DFT results

Compound; Case; Functional; Remark; ¹⁷O C_Q [MHz]
amorphous InGaZnO₄ with a low mass density of 5.53 g cm⁻³; "O atom (bonded to 1 In and 2 Ga; 3.28 Å from the defect) at interstitial H (charge +1; as a hydroxyl; nearest metals Ga at 2.4 Å, Ga at 2.5 Å, In at 2.7 Å, Ga at 2.8 Å and In at 3.5 Å)"; LAK on r2SCAN geometries; "such values missed their lab check; a learned potential made the glass; the sign means little, as η is near 1"; 3.47